Simulation summary

Crystal & Symmetry & Functional & Calculated least direct gap [eV] \\
\hline
CaAlC$_2$ & C2/m, monoclinic & r2SCAN+rVV10 & 0.33 \\
Fr$_5$BiH$_2$ & I4/mcm, tetragonal & HSE06 & 0.66 \\